| compound | symmetry | system | method | remark | result |
|---|---|---|---|---|---|
| θ-Al2O3 | C2/m | vacancy of O next to a vacancy of O, charge +1, spin 1/2, on the O site with 3 Al at a mean 1.83 Å and the O site with 3 Al at a mean 1.79 Å, about C1 symmetry, nucleus: Al with 5 O at 1.84 to 1.96 Å, 3.48 Å from the atom with the most spin | r²SCAN on HSE06 geometries | this charge is never the stable one | aluminum-27 nuclear quadrupole coupling eQV_zz/h 7.98 MHz; ∫(ρ↑ − ρ↓) dV over the atom's Voronoi cell 0.138 electrons |
| beta-Si3N4 | - | Re_Si, charge +2, spin 1/2, about Cs symmetry, nucleus: N with 2 Si at 1.77 to 1.79 Å and 1 Re at 1.85 Å, 1.85 Å from the atom with the most spin | HSE | - | smallest-magnitude principal value of the ¹⁴N hyperfine tensor 0.28 MHz; ¹⁴N A-tensor eigenvalue of intermediate magnitude -5.52 MHz; largest-magnitude principal component of the nitrogen-14 hyperfine interaction -7.49 MHz; core-polarization correction to the ¹⁴N Fermi-contact hyperfine coupling -0.04 MHz |
| amorphous mixed oxide of indium, gallium and zinc in the atomic proportions 4:1:1 | - | O atom (bonded to 3 In and 1 Zn at 2.08 to 2.34 Å), pristine, quenched model 5 | HSE06 on r²SCAN geometries | such values missed their lab check; a learned potential made the glass | ¹⁷O quadrupole coupling constant (C_Q) -2.99 MHz |
| subsurface oxygen occupying an interstitial position in Al-terminated NiAl(100) | - | oxygen overlayer of 10.6 atoms/nm² (7 per cell), most loosely bound atom at its most stable interstitial site within a depth of 2.15 Å, others left adsorbed | rev-vdW-DF2 | the layer reconstructs the surface, and other reconstructions may be lower; a whole plane shifted sideways, so it may depend on the slab's size; metastable, as a structure with a displaced host atom lies lower | O vib. freq. (fixed host, min. of 3 modes) 372 cm-1; O local vibrational mode (LVM) frequency, middle of three, host frozen 441 cm-1; wavenumber ν̃ of the highest of three localised oxygen vibrations in a static lattice 706 cm-1 |
| argon at the Σ13 (510)[001] symmetric tilt boundary of body-centered cubic Mo | - | area per solute atom of 0.76 nm² | r²SCAN | only its sign was checked against measurements | free-surface minus interface segregation energy per solute atom (Rice-Wang, negative = embrittling), with the most stable site on either fracture surface -6.11 eV; change in the Griffith work of interfacial separation due to the solute (most stable site on either fracture surface) -1.29 J m-2 |
| isolated Ti adatom on strained Co(0001) (in-plane ε_xx = ε_yy = −1.5%) | - | - | transition-state theory on r²SCAN+rVV10 with RPBE's prefactor | not checked against measurements | rate constant k_hop(25 °C) per path, easiest direction 5.9e+10 s⁻¹; rate constant k_hop(100 °C) per path, easiest direction 1.3e+11 s⁻¹ |
| H-terminated Ge(110) (apart from the reaction site) | - | band of the bend of GeH bonded to three Ge (2 modes per cell) beside the reacting site before the step AsH3(g) → AsH2* + H* (at two bonded surface atoms (bare Ge and bare Ge)), 1.4 nm² per periodic cell | r²SCAN+rVV10 | - | ν̃_harm of the band's lowest-wavenumber component 566 cm-1; highest harmonic frequency in the band 580 cm-1 |
| Si2Cl6* → SiCl2SiCl3* + Cl* on Br-precovered, Si-terminated TaSi2(10-12) (6.5 Br/nm²) | - | slab cell with a surface area of 1.53 nm² | r²SCAN+rVV10//rev-vdW-DF2 | the same calculation in rev-vdW-DF2 missed its lab check on clean surfaces' barriers; the barrier may be too high, as the path starts above the reactants' lowest state; the layer rearranges into a higher form than its reference, and a lower one may exist; DFT didn't follow the whole path | forward barrier E_a,fwd, referenced to the adsorbed reactant 2.54 eV; apparent activation barrier, referenced to the gas-phase reactant 2.05 eV; difference in gas-referenced transition-state energy between the covered and clean surfaces (covered − clean) 2.18 eV |